{"compound": "H-terminated diamond(100)-(2×1), one H per dimer atom", "system": "etch step (*C)2(*CH)CH + CH3(g) → (*C)2(*CH)C• + CH4(g) (CH3• taking H), simulation box with 1.01 nm² in-plane area", "method": "transition-state theory on HSE06-D3(BJ)//r2SCAN+rVV10 with a ωB97M-V cluster correction", "remark": "r2SCAN+rVV10 missed its lab check on barriers; semilocal DFT tends to lower or remove radicals' barriers", "log₁₀ of the barrier-crossing rate (s⁻¹ per free site) from the gas phase at 25 °C and 1 Torr": -4.3, "log₁₀ of the barrier-crossing rate (s⁻¹ per free site) from the gas phase at 250 °C and 1 Torr": -0.9, "log₁₀ of the barrier-crossing rate (s⁻¹ per free site) from the gas phase at 600 °C and 1 Torr": 1.1, "log10 of the rate constant in s⁻¹ for passage from the adsorbed state through the TS at 25 °C": 1.7}
{"compound": "clean GaAs(110), strained by −3.0% in its plane", "system": "reaction PH3(g) → PH2* + H* (dissociative adsorption; PH2 goes to the Ga atom and H to the As atom) at two bonded surface atoms (bare Ga and bare As), 1.27 nm² cell", "method": "transition-state theory on ωB97M-V//r2SCAN+rVV10", "remark": "r2SCAN+rVV10 missed its lab check on barriers", "log10 r (r in s⁻¹ per free site), from the gas phase at 1 Torr and 400 °C": -5.3, "log10 r (r in s⁻¹ per free site), from the gas phase at 1 Torr and 550 °C": -3.8, "log10 r (r in s⁻¹ per free site), from the gas phase at 1 Torr and 700 °C": -2.8, "common logarithm of the rate constant in s⁻¹ for the adsorbed reactant to cross the barrier at 400 °C": -0.1, "common logarithm of the rate constant in s⁻¹ for the adsorbed reactant to cross the barrier at 550 °C": 2.2, "common logarithm of the rate constant in s⁻¹ for the adsorbed reactant to cross the barrier at 700 °C": 3.8}
{"compound": "β-Si3N4(0001) substrate with reactive-site densities of 6.0 NH2/nm² and 6.0 NH/nm²", "system": "reaction N-SiH2Cl* + H → N-SiH2* + HCl (ligand's removal by a hydrogen atom; following N-H* + SiH2Cl2 → N-SiH2Cl* + HCl; the grafted Si is bonded to one NH of the surface), slab model with a 1.50 nm² lateral cell", "method": "transition-state theory on ωB97M-V//r2SCAN+rVV10", "remark": "not checked against measurements; a lower path may exist", "log10 r (r in s⁻¹ per free site), from the gas phase at 1 Torr and 100 °C": -7.4, "log10 r (r in s⁻¹ per free site), from the gas phase at 1 Torr and 200 °C": -4.7, "log10 r (r in s⁻¹ per free site), from the gas phase at 1 Torr and 300 °C": -2.9, "log10 r (r in s⁻¹ per free site), from the gas phase at 1 Torr and 400 °C": -1.7}
{"compound": "alpha-cristobalite SiO2 (101) surface, single silanol coverage 4.9 /nm²", "system": "reaction O-Co(iPr-amd)* + H2S → O-Co(SH)* + HiPr-amd (co-reactant's ligand exchange; following O-H* + Co(iPr-amd)2 → O-Co(iPr-amd)* + HiPr-amd; the grafted Co is bonded to one O and one OH of the surface; iPr-amd = N,N'-diisopropylacetamidinato), slab model with a 1.63 nm² lateral cell", "method": "transition-state theory on RPBE//r2SCAN+rVV10", "remark": "r2SCAN+rVV10 missed its lab check on barriers; the reference surface isn't in its lowest form; the reference surface relaxed to a lower form", "log10 r (r in s⁻¹ per free site), from the gas phase at 1 Torr and 100 °C": -1.9, "log10 r (r in s⁻¹ per free site), from the gas phase at 1 Torr and 200 °C": -1.2, "log10 r (r in s⁻¹ per free site), from the gas phase at 1 Torr and 300 °C": -0.7, "log10 r (r in s⁻¹ per free site), from the gas phase at 1 Torr and 400 °C": -0.4}
{"compound": "Si0.5Ge0.5(100)-(2×1) slab with every dimer atom bonded to a single Cl", "system": "etch step (*Ge)(*Si)(*SiCl)GeCl + Cl(g) → (*Ge)(*SiCl)GeCl2 + *Si• (Cl• breaking the Ge-Si back bond, from the Ge side), at a site where one Ge atom starts bonded to Cl at 2.16, Si at 2.41, Si at 2.47, Ge at 2.44 Å, 1.22 nm² cell", "method": "transition-state theory on RPBE//r2SCAN+rVV10", "remark": "r2SCAN+rVV10 missed its lab check on barriers; its electronic state is in doubt; one random arrangement of the alloy; other bonds change too; semilocal DFT tends to lower or remove radicals' barriers; the saddle may be that of another motion; without the halogen atom's spin-orbit coupling", "log10 r (r in s⁻¹ per free site) from the gas phase at 1 Torr, 25 °C": 0.3, "log10 r (r in s⁻¹ per free site) from the gas phase at 1 Torr, 250 °C": 1.8, "log10 r (r in s⁻¹ per free site) from the gas phase at 1 Torr, 600 °C": 2.6}
{"compound": "chlorinated monoclinic HfO2(-111) surface at a Cl coverage of 9.2 nm⁻²", "system": "ligand transfer Cl* + Zn(CH3)2 → CH3* + ZnCl(CH3), which hands CH3 to a top Hf atom (originally bonded to 4 O and 3 Cl), periodic surface cell, 1.31 nm² in area", "method": "transition-state theory on rev-vdW-DF2//r2SCAN+rVV10", "remark": "r2SCAN+rVV10 missed its lab check on barriers; includes the strain of a crowded layer; the products lie above the transition state", "log10 r (r in s⁻¹ per free site) from the gas phase at 1 Torr, 150 °C": -8.8, "log10 r (r in s⁻¹ per free site) from the gas phase at 1 Torr, 250 °C": -7.0, "log10 r (r in s⁻¹ per free site) from the gas phase at 1 Torr, 350 °C": -5.7, "lg(k/s⁻¹) at 150 °C, reactant already adsorbed": -0.9, "lg(k/s⁻¹) at 250 °C, reactant already adsorbed": 1.4, "lg(k/s⁻¹) at 350 °C, reactant already adsorbed": 3.0}
{"compound": "hydroxylated β-Ga2O3(010), with 5.8 terminal OH and 5.8 bridging OH per nm²", "system": "reaction O-GaCl2* + H2O → O-GaCl(OH)* + HCl (co-reactant's ligand exchange; following O-H* + GaCl3 → O-GaCl2* + HCl; the grafted Ga is bonded to one O and two OH of the surface), 1.37 nm² cell", "method": "transition-state theory on r2SCAN+rVV10", "remark": "this method missed its lab check on barriers; the barrier may be largely the molecule's release from another site; the saddle may be that of another motion", "log10 r (r in s⁻¹ per free site), from the gas phase at 1 Torr and 200 °C": -2.6, "log10 r (r in s⁻¹ per free site), from the gas phase at 1 Torr and 300 °C": -1.9, "log10 r (r in s⁻¹ per free site), from the gas phase at 1 Torr and 400 °C": -1.5, "common logarithm of the rate constant in s⁻¹ for the adsorbed reactant to cross the barrier at 100 °C": -4.4, "common logarithm of the rate constant in s⁻¹ for the adsorbed reactant to cross the barrier at 200 °C": -0.9, "common logarithm of the rate constant in s⁻¹ for the adsorbed reactant to cross the barrier at 300 °C": 1.3}
{"compound": "H-terminated Si(111)", "system": "reaction CH3(g) + H* → CH4(g) (abstraction by a radical) at a surface Si atom, slab model with a 1.15 nm² lateral cell", "method": "transition-state theory on RPBE//r2SCAN+rVV10", "remark": "r2SCAN+rVV10 missed its lab check on barriers", "log10 r (r in s⁻¹ per free site), from the gas phase at 1 Torr and 400 °C": 3.1, "log10 r (r in s⁻¹ per free site), from the gas phase at 1 Torr and 600 °C": 3.4, "log10 r (r in s⁻¹ per free site), from the gas phase at 1 Torr and 800 °C": 3.7, "log10 r (r in s⁻¹ per free site), from the gas phase at 1 Torr and 1000 °C": 3.9}
{"compound": "clean GaP(110) surface", "system": "etch step PF3(g) → F (on 1 Ga) + PF2 (on 1 P) (PF3 breaking its P-F bond), periodic surface cell, 1.25 nm² in area", "method": "transition-state theory on rev-vdW-DF2//r2SCAN+rVV10", "remark": "not checked against measurements", "log10 r (r in s⁻¹ per free site) from the gas phase at 1 Torr, 25 °C": -1.9, "log10 r (r in s⁻¹ per free site) from the gas phase at 1 Torr, 250 °C": -0.7, "log10 r (r in s⁻¹ per free site) from the gas phase at 1 Torr, 600 °C": 0.2, "lg(k/s⁻¹) at 25 °C, reactant already adsorbed": 4.4, "lg(k/s⁻¹) at 250 °C, reactant already adsorbed": 7.6, "lg(k/s⁻¹) at 600 °C, reactant already adsorbed": 9.4}
{"compound": "pristine anatase TiO2(101)", "system": "ligand transfer O* + CF4 → O-CF3* + F*, which hands F to a top Ti atom (originally bonded to 5 O), periodic surface cell, 1.55 nm² in area", "method": "transition-state theory on RPBE//r2SCAN+rVV10", "remark": "not checked against measurements", "log10 r (r in s⁻¹ per free site) from the gas phase at 1 Torr, 150 °C": -30.2, "log10 r (r in s⁻¹ per free site) from the gas phase at 1 Torr, 250 °C": -23.9, "log10 r (r in s⁻¹ per free site) from the gas phase at 1 Torr, 350 °C": -19.7}
{"compound": "Ge(110) covered by 1 ML F (one per top Ge atom)", "system": "etch step Cl2(g) → Cl (on its neighbour Ge) + Cl (on the site's own Ge), with the surface's Ge-Ge (the named bond) parted (the first reaction of Cl2 near the Ge-Ge chain bond of (*Ge)(*GeF)GeF2; once the site has reacted with 1 F2), periodic surface cell, 1.36 nm² in area", "method": "transition-state theory on rev-vdW-DF2//r2SCAN+rVV10", "remark": "r2SCAN+rVV10 missed its lab check on barriers; another bond may react more easily", "log10 r (r in s⁻¹ per free site) from the gas phase at 1 Torr, 25 °C": 3.1, "log10 r (r in s⁻¹ per free site) from the gas phase at 1 Torr, 250 °C": 2.7, "log10 r (r in s⁻¹ per free site) from the gas phase at 1 Torr, 600 °C": 2.7, "lg(k/s⁻¹) at 25 °C, reactant already adsorbed": 8.6, "lg(k/s⁻¹) at 250 °C, reactant already adsorbed": 10.0, "lg(k/s⁻¹) at 600 °C, reactant already adsorbed": 10.7}
{"compound": "otherwise H-terminated AlN(0001)", "system": "reaction In(CH3)3(g) + NH2* → NH(In(CH3)2)* + CH4(g) (exchange with a surface group; the two bonds swap partners) at a surface Al atom, H coverage of 3/4 monolayer, adjacent Al-H group, surface supercell of 1.00 nm²", "method": "transition-state theory on r2SCAN+rVV10", "remark": "not checked against measurements; a lower path may exist; other bonds change too; the surface rearranged as it relaxed", "log10 r (r in s⁻¹ per free site), from the gas phase at 1 Torr and 1100 °C": -0.2, "log10 r (r in s⁻¹ per free site), from the gas phase at 1 Torr and 1350 °C": 0.0, "log10 r (r in s⁻¹ per free site), from the gas phase at 1 Torr and 1600 °C": 0.2}
{"compound": "clean AlAs(001) c(4×4)β", "system": "reaction Al(CH3)3(g) → Al(CH3)2* + CH3* (dissociative adsorption) at the two atoms of one dimer (bare As and bare As), middle dimer of its block, 1.28 nm² cell", "method": "transition-state theory on rev-vdW-DF2//r2SCAN+rVV10", "remark": "r2SCAN+rVV10 missed its lab check on barriers", "log10 of the barrier-crossing rate in s⁻¹ per vacant site from the gas phase at 400 °C and 1 Torr": -6.0, "log10 of the barrier-crossing rate in s⁻¹ per vacant site from the gas phase at 550 °C and 1 Torr": -4.7, "log10 of the barrier-crossing rate in s⁻¹ per vacant site from the gas phase at 700 °C and 1 Torr": -3.8, "lg(k/s⁻¹) for passage over the barrier from the adsorbed state at 400 °C": 1.3, "lg(k/s⁻¹) for passage over the barrier from the adsorbed state at 550 °C": 3.2, "lg(k/s⁻¹) for passage over the barrier from the adsorbed state at 700 °C": 4.5}
{"compound": "clean a-Al2O3 surface", "system": "etch step CH3Cl(g) → CH3 (on 1 O) + Cl (on 1 Al), with the surface's O-Al and O-Al formed, and O-Al parted (CH3Cl breaking its C-Cl bond), simulation box with 1.11 nm² in-plane area", "method": "transition-state theory on rev-vdW-DF2//r2SCAN+rVV10", "remark": "not checked against measurements; one patch of a glass that a learned potential made", "log₁₀ of the barrier-crossing rate (s⁻¹ per free site) from the gas phase at 250 °C and 1 Torr": 1.6, "log₁₀ of the barrier-crossing rate (s⁻¹ per free site) from the gas phase at 600 °C and 1 Torr": 1.9, "log10 of the rate constant in s⁻¹ for passage from the adsorbed state through the TS at 25 °C": 0.0, "log10 of the rate constant in s⁻¹ for passage from the adsorbed state through the TS at 250 °C": 5.3, "log10 of the rate constant in s⁻¹ for passage from the adsorbed state through the TS at 600 °C": 8.3}
{"compound": "amorphous HfF4", "system": "ligand transfer F* + SOCl2 → Cl* + SOFCl, which hands Cl to a top Hf atom (originally bonded to 6 F), 1.39 nm² cell", "method": "transition-state theory on r2SCAN+rVV10", "remark": "this method missed its lab check on barriers; a lower path may exist; one site of one small amorphous model; the barrier may be largely the molecule's release from another site; the products lie above the transition state", "log10 r (r in s⁻¹ per free site) from the gas phase at 1 Torr, 150 °C": 1.6, "log10 r (r in s⁻¹ per free site) from the gas phase at 1 Torr, 250 °C": 1.3, "log10 r (r in s⁻¹ per free site) from the gas phase at 1 Torr, 350 °C": 1.1, "lg(k/s⁻¹) at 150 °C, reactant already adsorbed": 3.6, "lg(k/s⁻¹) at 250 °C, reactant already adsorbed": 5.3, "lg(k/s⁻¹) at 350 °C, reactant already adsorbed": 6.5}
{"compound": "non-crystalline InGaZnO4 with 6.9 surface OH per nm²", "system": "reaction O-SiHCl2* + H2O → O-SiHCl(OH)* + HCl (co-reactant's ligand exchange; following O-H* + SiHCl3 → O-SiHCl2* + HCl; the grafted Si is bonded to one O of the surface), slab model with a 1.16 nm² lateral cell", "method": "transition-state theory on r2SCAN+rVV10", "remark": "this method missed its lab check on barriers; a higher saddle may lie on the way; a lower path may exist; one patch of a glass that a learned potential made", "log10 r (r in s⁻¹ per free site), from the gas phase at 1 Torr and 100 °C": -3.8, "log10 r (r in s⁻¹ per free site), from the gas phase at 1 Torr and 200 °C": -2.8, "log10 r (r in s⁻¹ per free site), from the gas phase at 1 Torr and 300 °C": -2.2, "log10 r (r in s⁻¹ per free site), from the gas phase at 1 Torr and 400 °C": -1.7, "common logarithm of the rate constant in s⁻¹ for the adsorbed reactant to cross the barrier at 100 °C": -2.4, "common logarithm of the rate constant in s⁻¹ for the adsorbed reactant to cross the barrier at 200 °C": 0.6}
{"compound": "clean InP(110)", "system": "reaction NH3(g) → NH2* + H* (dissociative adsorption; NH2 goes to the In atom and H to the P atom) at two bonded surface atoms (bare In and bare P), 1.47 nm² cell", "method": "transition-state theory on HSE06-D3(BJ)//r2SCAN+rVV10", "remark": "r2SCAN+rVV10 missed its lab check on barriers", "log10 of the barrier-crossing rate in s⁻¹ per vacant site from the gas phase at 400 °C and 1 Torr": -4.3, "log10 of the barrier-crossing rate in s⁻¹ per vacant site from the gas phase at 550 °C and 1 Torr": -3.0, "log10 of the barrier-crossing rate in s⁻¹ per vacant site from the gas phase at 700 °C and 1 Torr": -2.1, "lg(k/s⁻¹) for passage over the barrier from the adsorbed state at 400 °C": -2.9, "lg(k/s⁻¹) for passage over the barrier from the adsorbed state at 550 °C": -0.1, "lg(k/s⁻¹) for passage over the barrier from the adsorbed state at 700 °C": 1.8}
{"compound": "pristine GaSb(110)", "system": "etch step CH2F2(g) → CH2F (on 1 Sb) + F (on 1 Ga) (CH2F2 breaking its C-F bond), simulation box with 1.58 nm² in-plane area", "method": "transition-state theory on rev-vdW-DF2//r2SCAN+rVV10", "remark": "not checked against measurements", "log₁₀ of the barrier-crossing rate (s⁻¹ per free site) from the gas phase at 25 °C and 1 Torr": -7.6, "log₁₀ of the barrier-crossing rate (s⁻¹ per free site) from the gas phase at 250 °C and 1 Torr": -3.5, "log₁₀ of the barrier-crossing rate (s⁻¹ per free site) from the gas phase at 600 °C and 1 Torr": -1.1, "log10 of the rate constant in s⁻¹ for passage from the adsorbed state through the TS at 25 °C": -0.7, "log10 of the rate constant in s⁻¹ for passage from the adsorbed state through the TS at 250 °C": 4.8, "log10 of the rate constant in s⁻¹ for passage from the adsorbed state through the TS at 600 °C": 7.7}
{"compound": "Cl/Ge(001)-(2×1)", "system": "reaction Si2H6(g) + Cl* → SiH3* + SiH3Cl(g) (exchange with a surface group; the two bonds swap partners) at a surface Sn atom next to Ge, slab model with a 2.56 nm² lateral cell", "method": "transition-state theory on rev-vdW-DF2//r2SCAN+rVV10", "remark": "not checked against measurements", "log10 r (r in s⁻¹ per free site), from the gas phase at 1 Torr and 300 °C": -12.3, "log10 r (r in s⁻¹ per free site), from the gas phase at 1 Torr and 400 °C": -10.2, "log10 r (r in s⁻¹ per free site), from the gas phase at 1 Torr and 500 °C": -8.7, "common logarithm of the rate constant in s⁻¹ for the adsorbed reactant to cross the barrier at 300 °C": -2.9, "common logarithm of the rate constant in s⁻¹ for the adsorbed reactant to cross the barrier at 400 °C": -0.6, "common logarithm of the rate constant in s⁻¹ for the adsorbed reactant to cross the barrier at 500 °C": 1.1}
{"compound": "β-ZrF4(100) with one added ZrF4 unit", "system": "ligand transfer F* + AlCl(CH3)2 → Cl* + AlF(CH3)2, which hands Cl to the added Zr atom (originally bonded to 6 F; already with 1 Cl in place of as many F), 1.54 nm² cell", "method": "transition-state theory on r2SCAN+rVV10", "remark": "this method missed its lab check on barriers; a lower path may exist; the products lie above the transition state", "log10 r (r in s⁻¹ per free site) from the gas phase at 1 Torr, 350 °C": 4.2, "lg(k/s⁻¹) at 150 °C, reactant already adsorbed": 1.5, "lg(k/s⁻¹) at 250 °C, reactant already adsorbed": 3.6, "lg(k/s⁻¹) at 350 °C, reactant already adsorbed": 5.1}
{"compound": "amorphous Si2N2O with 1.7 NH2, 3.4 OH and 3.4 NH per nm²", "system": "reaction NH2* + MeOH → OMe* + NH3 (surface group's replacement), simulation box cross-sectional area: 1.18 nm2", "method": "transition-state theory on rev-vdW-DF2//r2SCAN+rVV10", "remark": "not checked against measurements; its edge-sharing tetrahedra may be unusually reactive; one patch of a glass that a learned potential made", "log10 of the barrier-crossing rate in s⁻¹ per vacant site from the gas phase at 100 °C and 1 Torr": -2.7, "log10 of the barrier-crossing rate in s⁻¹ per vacant site from the gas phase at 200 °C and 1 Torr": -1.9, "log10 of the barrier-crossing rate in s⁻¹ per vacant site from the gas phase at 300 °C and 1 Torr": -1.4, "log10 of the barrier-crossing rate in s⁻¹ per vacant site from the gas phase at 400 °C and 1 Torr": -1.0}